Calculated properties

Within r2SCAN+U, Ba7 Ni2 O9 (Fm-3m) is found to have a mass per unit volume of 5.96 g/cm3 and a signed distance to the hull of all other phases (positive above) of 201 meV/atom.
Within r²SCAN, Ge1 Hf1 Ir2 Li2 Si1 Ti1 (P-4m2) is found to have a K0 of 174 GPa.
Within r2SCAN+U, the (01-12) B2 Co1 Cr1 O6 surface (R-3) is found to have an E_surf of 1.61 J/m^2.
Ba2AuP (P21/m) was studied in HSE, where its calculated minimum direct energy gap equals 1.08 eV.